Relaxed structures from a DFT study of these cases:
- H2 adsorbed on hydroxylated monoclinic ZrO2(-111), with 4.5 bridging OH per nm², carrying the product of Ru(dmbd)(CO)3 → Ru(dmbd)(CO)2* + CO
- the reaction Ru(dmbd)(CO)2* + H2 → Ru(dmbd)(CO)2(H2) (which leaves the surface) on hydroxylated monoclinic ZrO2(-111), with 4.5 bridging OH per nm², carrying the product of Ru(dmbd)(CO)3 → Ru(dmbd)(CO)2* + CO
- the reaction Ru(dmbd)(CO)2* + H2 → RuH(CO)2(dmbd·H)* on hydroxylated monoclinic ZrO2(-111), with 4.5 bridging OH per nm², carrying the product of Ru(dmbd)(CO)3 → Ru(dmbd)(CO)2* + CO
- the reaction Ru(dmbd)(CO)2* + H2 → Ru(dmbd)(CO)(H2)* + CO on hydroxylated monoclinic ZrO2(-111), with 4.5 bridging OH per nm², carrying the product of Ru(dmbd)(CO)3 → Ru(dmbd)(CO)2* + CO

They can include metastable forms and reference structures, such as a clean host or a free molecule. Learned potentials proposed many of the starting structures, and made any amorphous part.

A slab (C7H24O79RuZr36), relaxed in r2SCAN+rVV10 with the first 45 atoms held:
147
Lattice="11.9703 0 0 -4.9808 11.1149 0 0 0 30" pbc="T T F"
H 0.136 2.003 6.001
H 6.455 5.707 6.001
H 0.808 9.414 6
H 7.439 2.71 6.131
H 1.79 6.416 6.131
H -3.862 10.115 6.135
O -0.314 2.757 6.399
O 6.005 6.461 6.4
O 0.357 10.167 6.4
O 7.946 3.331 6.665
O 2.297 7.037 6.664
O -3.355 10.739 6.665
O 10.665 0.424 7.316
O 5.014 4.129 7.315
O -0.636 7.834 7.316
O 4.15 0.677 7.63
O 8.146 0.699 7.563
Zr 9.684 2.355 7.648
O -1.501 4.382 7.631
O 2.496 4.404 7.561
Zr 4.033 6.059 7.648
O -3.154 8.109 7.562
O 4.819 8.087 7.63
Zr -1.617 9.764 7.648
Zr 3.741 2.632 8.046
Zr -1.91 6.337 8.046
Zr 4.411 10.042 8.046
Zr 6.226 0.108 8.101
Zr 0.575 3.813 8.1
Zr 6.894 7.518 8.101
O 1.75 2.014 8.175
O 8.07 5.719 8.178
O 2.42 9.424 8.178
Zr 0.501 0.4 8.405
Zr 6.821 4.106 8.405
Zr 1.17 7.811 8.405
O 5.89 2.14 8.743
O 0.24 5.845 8.743
O 6.559 9.55 8.743
O -0.659 2.231 9.026
O 5.661 5.936 9.027
O 0.01 9.641 9.027
O 8.57 3.07 9.241
O 2.919 6.775 9.241
O -2.731 10.48 9.24
O 3.799 3.015 9.988
O -1.853 6.719 9.995
O 4.467 10.424 9.985
O 6.685 0.195 10.318
O 1.034 3.905 10.321
O 7.359 7.604 10.319
O 0.241 0.313 10.545
O 6.564 4.022 10.546
O 0.912 7.728 10.548
Zr 5.562 2.031 10.844
Zr 6.233 9.436 10.841
Zr -0.096 5.744 10.863
O 4.246 0.465 11.006
O -1.405 4.171 11.013
O 4.915 7.871 11.006
Zr -0.28 2.341 11.167
Zr 6.04 6.048 11.168
Zr 0.384 9.754 11.177
Zr 8.621 3.558 11.259
Zr 2.97 7.254 11.255
Zr -2.682 10.969 11.256
O 9.743 1.724 11.417
O 4.095 5.428 11.417
O -1.559 9.142 11.42
Zr 8.426 0.161 11.579
Zr 2.774 3.864 11.586
Zr -2.859 7.565 11.602
O 1.78 1.878 11.873
O 8.099 5.583 11.886
O 2.45 9.281 11.882
O 7.304 1.994 12.11
O 1.654 5.701 12.115
O -3.997 9.399 12.107
O 4.543 2.873 12.444
O 5.195 10.278 12.431
O -1.096 6.603 12.474
O -0.221 2.831 13.188
O 6.094 6.552 13.194
O 0.447 10.248 13.203
O 9.003 3.657 13.384
O 3.333 7.355 13.392
O -2.308 11.087 13.387
O 8.096 0.05 13.692
O 2.449 3.744 13.69
O -3.205 7.461 13.71
Zr 1.526 1.779 14.014
Zr 7.849 5.486 14.018
Zr 2.21 9.173 14
O 0.245 0.183 14.18
O 6.595 3.884 14.241
Zr 7.788 2.098 14.315
Zr 2.111 5.783 14.331
O 0.94 7.61 14.332
Zr -3.572 9.497 14.306
Zr 4.611 3.255 14.381
Zr 5.261 10.672 14.365
Zr -1.057 6.97 14.458
O 9.841 1.515 14.795
Zr -1.339 3.549 14.777
O 0.191 5.169 14.812
O 4.198 5.21 14.775
Zr 4.968 7.235 14.786
O -1.479 8.972 14.782
Zr -0.733 10.938 14.793
O 5.879 1.503 14.913
O 6.502 8.91 14.871
O 3.332 1.755 15.117
O -2.334 5.448 15.096
O 3.999 9.154 15.096
O 1.185 10.149 15.745
O 0.395 2.544 15.761
O 6.711 6.266 15.762
H 1.53 11.061 15.784
O 8.668 3.158 16.023
O 2.998 6.8 16.034
O -2.783 10.565 16.002
H 0.908 3.155 16.302
H 7.222 6.885 16.294
H 1.72 0.187 16.399
H 8.233 3.927 16.409
H 2.512 7.505 16.482
O -0.721 7.103 16.916
H 8.524 0.206 17
C -0.226 8.103 17.292
H 3.295 9.051 17.492
H -0.772 10.795 17.543
H 7.634 1.494 17.819
Ru 0.533 9.683 17.819
C 8.17 0.559 17.972
H -1.038 10.189 18.173
C 2.583 9.213 18.296
H 9.067 0.792 18.555
C 2.382 10.608 18.645
H 2.639 8.47 19.085
H 6.11 1.901 19.18
C 1.314 10.88 19.521
C 5.878 1.145 19.929
C 0.562 9.707 19.945
H 4.806 1.176 20.129
H 1.105 8.854 20.342
H -0.353 9.91 20.493
H 6.389 1.428 20.855

A slab (C7H24O79RuZr36), relaxed in r2SCAN+rVV10 with the first 45 atoms held:
147
Lattice="11.9703 0 0 -4.9808 11.1149 0 0 0 30" pbc="T T F"
H 0.136 2.003 6.001
H 6.455 5.707 6.001
H 0.808 9.414 6
H 7.439 2.71 6.131
H 1.79 6.416 6.131
H -3.862 10.115 6.135
O -0.314 2.757 6.399
O 6.005 6.461 6.4
O 0.357 10.167 6.4
O 7.946 3.331 6.665
O 2.297 7.037 6.664
O -3.355 10.739 6.665
O 10.665 0.424 7.316
O 5.014 4.129 7.315
O -0.636 7.834 7.316
O 4.15 0.677 7.63
O 8.146 0.699 7.563
Zr 9.684 2.355 7.648
O -1.501 4.382 7.631
O 2.496 4.404 7.561
Zr 4.033 6.059 7.648
O -3.154 8.109 7.562
O 4.819 8.087 7.63
Zr -1.617 9.764 7.648
Zr 3.741 2.632 8.046
Zr -1.91 6.337 8.046
Zr 4.411 10.042 8.046
Zr 6.226 0.108 8.101
Zr 0.575 3.813 8.1
Zr 6.894 7.518 8.101
O 1.75 2.014 8.175
O 8.07 5.719 8.178
O 2.42 9.424 8.178
Zr 0.501 0.4 8.405
Zr 6.821 4.106 8.405
Zr 1.17 7.811 8.405
O 5.89 2.14 8.743
O 0.24 5.845 8.743
O 6.559 9.55 8.743
O -0.659 2.231 9.026
O 5.661 5.936 9.027
O 0.01 9.641 9.027
O 8.57 3.07 9.241
O 2.919 6.775 9.241
O -2.731 10.48 9.24
O 3.799 3.015 9.989
O -1.852 6.719 9.995
O 4.467 10.425 9.985
O 6.685 0.195 10.319
O 1.035 3.905 10.321
O 7.359 7.604 10.319
O 0.241 0.313 10.545
O 6.563 4.022 10.546
O 0.912 7.727 10.548
Zr 5.563 2.031 10.844
Zr 6.233 9.436 10.84
Zr -0.096 5.744 10.862
O 4.246 0.465 11.006
O -1.405 4.171 11.012
O 4.915 7.871 11.006
Zr -0.28 2.341 11.167
Zr 6.04 6.048 11.168
Zr 0.383 9.754 11.177
Zr 8.621 3.558 11.259
Zr 2.97 7.254 11.255
Zr -2.682 10.969 11.256
O 9.743 1.724 11.418
O 4.094 5.428 11.417
O -1.559 9.142 11.42
Zr 8.426 0.161 11.579
Zr 2.774 3.863 11.586
Zr -2.859 7.565 11.601
O 1.78 1.877 11.874
O 8.099 5.583 11.886
O 2.45 9.281 11.882
O 7.304 1.995 12.11
O 1.654 5.701 12.116
O -3.997 9.399 12.105
O 4.544 2.873 12.445
O 5.194 10.277 12.43
O -1.096 6.602 12.474
O -0.22 2.833 13.188
O 6.094 6.552 13.194
O 0.447 10.249 13.203
O 9.004 3.658 13.384
O 3.334 7.354 13.392
O -2.308 11.086 13.388
O 8.097 0.05 13.691
O 2.449 3.743 13.691
O -3.204 7.461 13.71
Zr 1.526 1.779 14.014
Zr 7.849 5.487 14.018
Zr 2.21 9.173 13.998
O 0.243 0.183 14.175
O 6.595 3.884 14.241
Zr 7.789 2.099 14.315
Zr 2.111 5.783 14.33
O 0.94 7.61 14.332
Zr -3.574 9.497 14.305
Zr 4.612 3.254 14.382
Zr 5.26 10.672 14.364
Zr -1.056 6.971 14.457
O 9.841 1.516 14.794
Zr -1.338 3.55 14.777
O 0.191 5.171 14.816
O 4.198 5.209 14.777
Zr 4.967 7.235 14.786
O -1.479 8.973 14.782
Zr -0.734 10.935 14.795
O 5.882 1.504 14.915
O 6.5 8.91 14.87
O 3.333 1.753 15.118
O -2.334 5.449 15.097
O 3.998 9.154 15.096
O 1.189 10.152 15.744
O 0.394 2.542 15.761
O 6.711 6.268 15.762
H 1.53 11.067 15.774
O 8.67 3.159 16.024
O 2.998 6.8 16.033
O -2.794 10.561 16.002
H 0.907 3.148 16.306
H 7.223 6.888 16.292
H 1.701 0.179 16.395
H 8.236 3.929 16.408
H 2.51 7.507 16.477
O -0.728 7.127 16.922
H 8.562 0.155 16.995
C -0.235 8.127 17.295
H 3.282 9.017 17.506
H -0.762 10.832 17.532
H 7.684 1.471 17.785
Ru 0.53 9.707 17.816
C 8.205 0.53 17.958
H -1.037 10.226 18.16
C 2.568 9.2 18.305
H 9.1 0.76 18.546
C 2.396 10.602 18.64
H 2.604 8.463 19.1
H 6.185 1.93 19.163
C 1.332 10.905 19.51
C 5.942 1.183 19.918
C 0.55 9.754 19.94
H 4.875 1.246 20.136
H 1.069 8.892 20.348
H -0.361 9.985 20.484
H 6.476 1.454 20.835

A slab (C8H22O80RuZr36), relaxed in r2SCAN+rVV10 with the first 45 atoms held:
147
Lattice="11.9703 0 0 -4.9808 11.1149 0 0 0 30" pbc="T T F"
H 0.136 2.003 6.001
H 6.455 5.707 6.001
H 0.808 9.414 6
H 7.439 2.71 6.131
H 1.79 6.416 6.131
H -3.862 10.115 6.135
O -0.314 2.757 6.399
O 6.005 6.461 6.4
O 0.357 10.167 6.4
O 7.946 3.331 6.665
O 2.297 7.037 6.664
O -3.355 10.739 6.665
O 10.665 0.424 7.316
O 5.014 4.129 7.315
O -0.636 7.834 7.316
O 4.15 0.677 7.63
O 8.146 0.699 7.563
Zr 9.684 2.355 7.648
O -1.501 4.382 7.631
O 2.496 4.404 7.561
Zr 4.033 6.059 7.648
O -3.154 8.109 7.562
O 4.819 8.087 7.63
Zr -1.617 9.764 7.648
Zr 3.741 2.632 8.046
Zr -1.91 6.337 8.046
Zr 4.411 10.042 8.046
Zr 6.226 0.108 8.101
Zr 0.575 3.813 8.1
Zr 6.894 7.518 8.101
O 1.75 2.014 8.175
O 8.07 5.719 8.178
O 2.42 9.424 8.178
Zr 0.501 0.4 8.405
Zr 6.821 4.106 8.405
Zr 1.17 7.811 8.405
O 5.89 2.14 8.743
O 0.24 5.845 8.743
O 6.559 9.55 8.743
O -0.659 2.231 9.026
O 5.661 5.936 9.027
O 0.01 9.641 9.027
O 8.57 3.07 9.241
O 2.919 6.775 9.241
O -2.731 10.48 9.24
O 3.798 3.014 9.989
O -1.851 6.718 9.995
O 4.466 10.425 9.985
O 6.685 0.195 10.319
O 1.035 3.905 10.321
O 7.358 7.603 10.318
O 0.24 0.314 10.545
O 6.563 4.022 10.545
O 0.912 7.728 10.548
Zr 5.563 2.031 10.844
Zr 6.232 9.436 10.839
Zr -0.094 5.743 10.861
O 4.246 0.465 11.006
O -1.404 4.171 11.013
O 4.914 7.871 11.006
Zr -0.28 2.342 11.169
Zr 6.04 6.047 11.168
Zr 0.382 9.754 11.178
Zr 8.621 3.559 11.259
Zr 2.97 7.255 11.256
Zr -2.683 10.97 11.255
O 9.744 1.725 11.42
O 4.094 5.428 11.418
O -1.56 9.141 11.419
Zr 8.426 0.161 11.579
Zr 2.774 3.863 11.588
Zr -2.86 7.565 11.598
O 1.779 1.878 11.875
O 8.099 5.583 11.885
O 2.448 9.282 11.886
O 7.305 1.996 12.109
O 1.652 5.701 12.117
O -3.998 9.398 12.102
O 4.544 2.872 12.445
O 5.192 10.276 12.43
O -1.094 6.604 12.474
O -0.219 2.837 13.191
O 6.095 6.554 13.192
O 0.445 10.248 13.207
O 9.007 3.662 13.385
O 3.329 7.355 13.393
O -2.307 11.084 13.382
O 8.096 0.052 13.692
O 2.448 3.743 13.692
O -3.205 7.46 13.705
Zr 1.525 1.777 14.018
Zr 7.851 5.488 14.019
Zr 2.207 9.177 14.002
O 0.242 0.18 14.165
O 6.597 3.886 14.238
Zr 7.791 2.102 14.314
Zr 2.114 5.781 14.332
O 0.943 7.612 14.349
Zr -3.576 9.494 14.298
Zr 4.614 3.253 14.381
Zr 5.26 10.674 14.363
Zr -1.055 6.97 14.451
O 9.843 1.518 14.789
Zr -1.336 3.552 14.78
O 0.19 5.178 14.824
O 4.202 5.209 14.766
Zr 4.968 7.234 14.784
O -1.474 8.967 14.777
Zr -0.742 10.935 14.795
O 5.883 1.508 14.914
O 6.501 8.911 14.869
O 3.333 1.751 15.114
O -2.333 5.454 15.102
O 3.997 9.153 15.095
O 0.391 2.537 15.758
O 6.711 6.268 15.76
O 1.183 10.175 15.756
H 1.513 11.095 15.764
O 8.669 3.156 16.026
O 3.006 6.789 16.033
O -2.775 10.555 15.978
H 0.905 3.102 16.344
H 7.221 6.881 16.3
H 1.757 0.158 16.438
H 8.232 3.922 16.414
H 2.518 7.493 16.48
H 8.671 0.045 16.973
O -0.759 7.175 16.984
C -0.222 8.153 17.337
H 3.374 8.923 17.458
H 7.853 1.367 17.812
Ru 0.609 9.726 17.855
C 8.36 0.413 17.953
C -0.935 10.781 18.11
C 2.681 9.102 18.274
H 9.278 0.612 18.516
O 3.188 0.3 18.553
C 2.551 10.489 18.644
H 2.685 8.336 19.041
H 6.498 1.85 19.332
C 1.533 10.808 19.569
C 0.715 9.678 19.981
C 6.236 1.081 20.057
H 5.184 1.195 20.318
H 1.202 8.771 20.323
H -0.17 9.925 20.56
H 6.818 1.269 20.965

A slab (C8H24O80RuZr36), relaxed in r2SCAN+rVV10 with the first 45 atoms held:
149
Lattice="11.9703 0 0 -4.9808 11.1149 0 0 0 30" pbc="T T F"
H 0.136 2.003 6.001
H 6.455 5.707 6.001
H 0.808 9.414 6
H 7.439 2.71 6.131
H 1.79 6.416 6.131
H -3.862 10.115 6.135
O -0.314 2.757 6.399
O 6.005 6.461 6.4
O 0.357 10.167 6.4
O 7.946 3.331 6.665
O 2.297 7.037 6.664
O -3.355 10.739 6.665
O 10.665 0.424 7.316
O 5.014 4.129 7.315
O -0.636 7.834 7.316
O 4.15 0.677 7.63
O 8.146 0.699 7.563
Zr 9.684 2.355 7.648
O -1.501 4.382 7.631
O 2.496 4.404 7.561
Zr 4.033 6.059 7.648
O -3.154 8.109 7.562
O 4.819 8.087 7.63
Zr -1.617 9.764 7.648
Zr 3.741 2.632 8.046
Zr -1.91 6.337 8.046
Zr 4.411 10.042 8.046
Zr 6.226 0.108 8.101
Zr 0.575 3.813 8.1
Zr 6.894 7.518 8.101
O 1.75 2.014 8.175
O 8.07 5.719 8.178
O 2.42 9.424 8.178
Zr 0.501 0.4 8.405
Zr 6.821 4.106 8.405
Zr 1.17 7.811 8.405
O 5.89 2.14 8.743
O 0.24 5.845 8.743
O 6.559 9.55 8.743
O -0.659 2.231 9.026
O 5.661 5.936 9.027
O 0.01 9.641 9.027
O 8.57 3.07 9.241
O 2.919 6.775 9.241
O -2.731 10.48 9.24
O 3.798 3.014 9.989
O -1.851 6.718 9.994
O 4.466 10.426 9.984
O 6.685 0.195 10.319
O 1.036 3.904 10.321
O 7.357 7.603 10.317
O 0.24 0.314 10.545
O 6.563 4.022 10.545
O 0.912 7.727 10.549
Zr 5.562 2.032 10.844
Zr 6.231 9.436 10.838
Zr -0.093 5.742 10.86
O 4.247 0.465 11.006
O -1.404 4.172 11.011
O 4.913 7.871 11.006
Zr -0.279 2.342 11.17
Zr 6.039 6.047 11.167
Zr 0.382 9.755 11.179
Zr 8.622 3.56 11.258
Zr 2.969 7.253 11.257
Zr -2.682 10.971 11.257
O 9.744 1.726 11.421
O 4.093 5.427 11.417
O -1.559 9.141 11.421
Zr 8.426 0.162 11.578
Zr 2.773 3.862 11.589
Zr -2.861 7.565 11.595
O 1.78 1.879 11.876
O 8.099 5.584 11.884
O 2.447 9.282 11.884
O 7.305 1.997 12.107
O 1.65 5.698 12.12
O -3.997 9.398 12.098
O 4.544 2.873 12.446
O 5.191 10.277 12.427
O -1.094 6.603 12.473
O -0.215 2.845 13.19
O 6.095 6.553 13.191
O 0.446 10.249 13.211
O 9.007 3.666 13.385
O 3.325 7.346 13.391
O -2.301 11.086 13.385
O 8.098 0.052 13.691
O 2.451 3.743 13.695
O -3.203 7.461 13.704
Zr 1.531 1.774 14.02
Zr 7.852 5.488 14.019
Zr 2.204 9.176 13.999
O 0.239 0.184 14.143
O 6.594 3.889 14.233
Zr 7.79 2.102 14.307
Zr 2.115 5.782 14.337
Zr -3.577 9.497 14.293
Zr 4.612 3.254 14.384
Zr -1.056 6.971 14.446
O 0.942 7.611 14.352
Zr 5.261 10.678 14.358
O 9.845 1.524 14.783
Zr -1.333 3.551 14.777
O 0.19 5.18 14.829
O 4.195 5.21 14.785
Zr 4.97 7.234 14.781
O -1.474 8.97 14.78
Zr -0.731 10.932 14.809
O 5.885 1.511 14.915
O 6.502 8.918 14.87
O 3.337 1.749 15.119
O -2.332 5.454 15.103
O 4.001 9.141 15.072
O 0.391 2.531 15.757
O 6.714 6.272 15.759
O 1.202 10.16 15.769
H 1.56 11.065 15.774
O 8.657 3.151 16.025
O 3.013 6.816 16.042
O -2.804 10.559 15.973
H 7.225 6.886 16.297
H 1.721 0.158 16.432
H 0.905 3.084 16.354
H 8.212 3.909 16.422
H 2.533 7.543 16.458
H 3.701 10.409 16.855
O -0.766 7.225 16.965
H 8.04 0.953 17.058
C -0.276 8.221 17.326
C 8.396 0.061 17.573
H 6.407 1.953 17.718
Ru 0.465 9.802 17.918
H 9.297 0.384 18.108
C -1.052 10.897 18.102
H 3.164 8.637 18.225
O 3.081 0.448 18.513
C 2.455 10.624 18.585
C 6.383 1.806 18.798
C 2.438 9.214 18.79
C 6.492 0.357 19.212
H 5.446 2.224 19.17
H 7.198 2.395 19.235
H -0.001 9.368 19.348
H 2.185 8.786 19.75
C 6.065 0.144 20.645
H 5.01 0.377 20.792
H 1.268 10.249 21.002
H 6.638 0.837 21.274

A slab (C8H24O80RuZr36), relaxed in r2SCAN+rVV10 with the first 45 atoms held:
149
Lattice="11.9703 0 0 -4.9808 11.1149 0 0 0 30" pbc="T T F"
H 0.136 2.003 6.001
H 6.455 5.707 6.001
H 0.808 9.414 6
H 7.439 2.71 6.131
H 1.79 6.416 6.131
H -3.862 10.115 6.135
O -0.314 2.757 6.399
O 6.005 6.461 6.4
O 0.357 10.167 6.4
O 7.946 3.331 6.665
O 2.297 7.037 6.664
O -3.355 10.739 6.665
O 10.665 0.424 7.316
O 5.014 4.129 7.315
O -0.636 7.834 7.316
O 4.15 0.677 7.63
O 8.146 0.699 7.563
Zr 9.684 2.355 7.648
O -1.501 4.382 7.631
O 2.496 4.404 7.561
Zr 4.033 6.059 7.648
O -3.154 8.109 7.562
O 4.819 8.087 7.63
Zr -1.617 9.764 7.648
Zr 3.741 2.632 8.046
Zr -1.91 6.337 8.046
Zr 4.411 10.042 8.046
Zr 6.226 0.108 8.101
Zr 0.575 3.813 8.1
Zr 6.894 7.518 8.101
O 1.75 2.014 8.175
O 8.07 5.719 8.178
O 2.42 9.424 8.178
Zr 0.501 0.4 8.405
Zr 6.821 4.106 8.405
Zr 1.17 7.811 8.405
O 5.89 2.14 8.743
O 0.24 5.845 8.743
O 6.559 9.55 8.743
O -0.659 2.231 9.026
O 5.661 5.936 9.027
O 0.01 9.641 9.027
O 8.57 3.07 9.241
O 2.919 6.775 9.241
O -2.731 10.48 9.24
O 3.798 3.015 9.991
O -1.851 6.717 9.995
O 4.467 10.426 9.984
O 6.684 0.197 10.319
O 1.037 3.905 10.323
O 7.359 7.603 10.317
O 0.24 0.314 10.545
O 6.563 4.022 10.545
O 0.912 7.726 10.548
Zr 5.56 2.034 10.848
Zr 6.232 9.436 10.839
Zr -0.092 5.742 10.861
O 4.245 0.465 11.006
O -1.403 4.172 11.012
O 4.914 7.871 11.003
Zr -0.279 2.343 11.17
Zr 6.04 6.047 11.167
Zr 0.382 9.755 11.176
Zr 8.622 3.559 11.258
Zr 2.97 7.255 11.254
Zr -2.683 10.97 11.255
O 9.745 1.725 11.421
O 4.094 5.429 11.418
O -1.56 9.14 11.418
Zr 8.425 0.162 11.576
Zr 2.778 3.861 11.594
Zr -2.86 7.564 11.597
O 1.779 1.878 11.877
O 8.1 5.582 11.884
O 2.448 9.283 11.88
O 7.307 1.998 12.108
O 1.654 5.7 12.12
O -3.999 9.397 12.1
O 5.191 10.274 12.429
O 4.544 2.871 12.453
O -1.092 6.603 12.476
O -0.22 2.84 13.192
O 6.101 6.561 13.188
O 0.444 10.244 13.204
O 9.008 3.666 13.386
O 3.326 7.361 13.39
O -2.309 11.081 13.382
O 8.098 0.052 13.688
O 2.445 3.74 13.7
O -3.205 7.459 13.705
Zr 1.526 1.775 14.019
Zr 7.85 5.488 14.017
Zr 2.207 9.178 13.997
O 0.238 0.18 14.16
O 6.595 3.886 14.232
Zr 7.792 2.102 14.309
Zr 2.113 5.782 14.329
Zr -3.58 9.493 14.295
Zr 4.614 3.255 14.398
O 0.943 7.613 14.358
Zr 5.258 10.675 14.361
Zr -1.055 6.97 14.451
O 4.203 5.221 14.739
O 9.841 1.521 14.79
Zr -1.335 3.552 14.781
O 0.188 5.18 14.831
Zr 4.968 7.241 14.774
O -1.476 8.967 14.773
Zr -0.742 10.929 14.795
O 5.889 1.498 14.907
O 6.497 8.91 14.866
O 3.334 1.742 15.112
O -2.335 5.456 15.107
O 3.995 9.153 15.095
O 1.2 10.18 15.743
H 1.513 11.108 15.725
O 0.39 2.534 15.759
O 6.7 6.261 15.763
O 8.661 3.156 16.026
O 3.009 6.779 16.035
O -2.791 10.548 15.979
H 0.905 3.097 16.346
H 7.211 6.873 16.304
H 1.737 0.154 16.43
H 8.222 3.924 16.41
H 2.513 7.481 16.475
H 5.043 3.943 16.854
H 5.059 3.198 16.954
O -0.789 7.239 17.012
H 3.768 11.024 16.974
C -0.269 8.232 17.346
H 3.31 8.851 17.524
H 7.968 1.316 17.708
Ru 0.581 9.81 17.833
C 8.424 0.35 17.919
C -0.918 10.938 18.032
C 2.609 9.096 18.315
O 3.237 0.519 18.444
H 9.328 0.539 18.507
C 2.546 10.5 18.631
H 2.553 8.358 19.107
H 6.637 1.935 19.207
C 1.529 10.908 19.522
C 6.299 1.213 19.949
C 0.647 9.838 19.964
H 5.248 1.401 20.165
H 1.082 8.923 20.351
H -0.233 10.153 20.515
H 6.859 1.401 20.871

A slab (C8H24O80RuZr36), relaxed in r2SCAN+rVV10 with the first 45 atoms held:
149
Lattice="11.9703 0 0 -4.9808 11.1149 0 0 0 30" pbc="T T F"
H 0.136 2.003 6.001
H 6.455 5.707 6.001
H 0.808 9.414 6
H 7.439 2.71 6.131
H 1.79 6.416 6.131
H -3.862 10.115 6.135
O -0.314 2.757 6.399
O 6.005 6.461 6.4
O 0.357 10.167 6.4
O 7.946 3.331 6.665
O 2.297 7.037 6.664
O -3.355 10.739 6.665
O 10.665 0.424 7.316
O 5.014 4.129 7.315
O -0.636 7.834 7.316
O 4.15 0.677 7.63
O 8.146 0.699 7.563
Zr 9.684 2.355 7.648
O -1.501 4.382 7.631
O 2.496 4.404 7.561
Zr 4.033 6.059 7.648
O -3.154 8.109 7.562
O 4.819 8.087 7.63
Zr -1.617 9.764 7.648
Zr 3.741 2.632 8.046
Zr -1.91 6.337 8.046
Zr 4.411 10.042 8.046
Zr 6.226 0.108 8.101
Zr 0.575 3.813 8.1
Zr 6.894 7.518 8.101
O 1.75 2.014 8.175
O 8.07 5.719 8.178
O 2.42 9.424 8.178
Zr 0.501 0.4 8.405
Zr 6.821 4.106 8.405
Zr 1.17 7.811 8.405
O 5.89 2.14 8.743
O 0.24 5.845 8.743
O 6.559 9.55 8.743
O -0.659 2.231 9.026
O 5.661 5.936 9.027
O 0.01 9.641 9.027
O 8.57 3.07 9.241
O 2.919 6.775 9.241
O -2.731 10.48 9.24
O 3.799 3.014 9.989
O -1.851 6.718 9.995
O 4.466 10.425 9.984
O 6.685 0.195 10.319
O 1.035 3.905 10.321
O 7.358 7.603 10.318
O 0.24 0.313 10.545
O 6.564 4.022 10.546
O 0.912 7.728 10.548
Zr 5.563 2.032 10.844
Zr 6.231 9.436 10.839
Zr -0.094 5.743 10.861
O 4.246 0.465 11.006
O -1.404 4.172 11.012
O 4.914 7.871 11.004
Zr -0.28 2.342 11.169
Zr 6.04 6.047 11.168
Zr 0.382 9.754 11.178
Zr 8.622 3.559 11.259
Zr 2.97 7.255 11.256
Zr -2.683 10.97 11.255
O 9.744 1.725 11.42
O 4.094 5.428 11.418
O -1.559 9.141 11.42
Zr 8.426 0.162 11.579
Zr 2.774 3.863 11.588
Zr -2.86 7.564 11.597
O 1.78 1.878 11.875
O 8.099 5.583 11.885
O 2.448 9.282 11.885
O 7.306 1.997 12.109
O 1.653 5.701 12.116
O -3.998 9.398 12.102
O 4.544 2.872 12.445
O 5.191 10.275 12.429
O -1.094 6.604 12.475
O -0.218 2.838 13.19
O 6.096 6.556 13.191
O 0.444 10.248 13.207
O 9.008 3.664 13.386
O 3.33 7.355 13.393
O -2.305 11.082 13.383
O 8.097 0.052 13.691
O 2.449 3.743 13.692
O -3.203 7.462 13.705
Zr 1.526 1.776 14.018
Zr 7.85 5.49 14.02
Zr 2.209 9.176 14.002
O 0.241 0.181 14.159
O 6.597 3.887 14.237
Zr 7.792 2.102 14.314
Zr 2.113 5.781 14.331
O 0.943 7.613 14.346
Zr -3.578 9.494 14.297
Zr 4.614 3.254 14.381
Zr 5.26 10.674 14.362
Zr -1.055 6.971 14.452
O 9.843 1.519 14.789
Zr -1.335 3.553 14.779
O 0.189 5.177 14.82
O 4.202 5.209 14.767
Zr 4.969 7.234 14.784
O -1.476 8.968 14.788
Zr -0.74 10.934 14.796
O 5.885 1.508 14.916
O 6.5 8.914 14.866
O 3.335 1.75 15.113
O -2.333 5.456 15.105
O 3.998 9.152 15.095
O 0.392 2.536 15.758
O 6.711 6.272 15.758
O 1.189 10.175 15.754
H 1.516 11.097 15.76
O 8.668 3.156 16.026
O 3.002 6.788 16.032
O -2.787 10.563 15.979
H 0.907 3.101 16.344
H 7.222 6.893 16.29
H 1.745 0.17 16.433
H 8.231 3.923 16.414
H 2.513 7.492 16.478
O -0.716 7.161 16.981
H 3.723 11.112 16.975
C -0.206 8.152 17.336
H -3.538 8.487 17.442
H 3.367 8.898 17.482
H 7.879 1.345 17.766
H 8.449 7.82 17.776
C 8.378 0.393 17.939
Ru 0.606 9.736 17.852
C -0.94 10.791 18.098
C 2.67 9.096 18.29
O 3.184 0.312 18.539
H 9.286 0.603 18.514
C 2.554 10.489 18.641
H 2.657 8.339 19.066
H 6.535 1.87 19.289
C 1.534 10.832 19.555
C 6.251 1.116 20.021
C 0.702 9.716 19.98
H 5.197 1.249 20.267
H 1.18 8.81 20.338
H -0.182 9.981 20.551
H 6.825 1.308 20.934
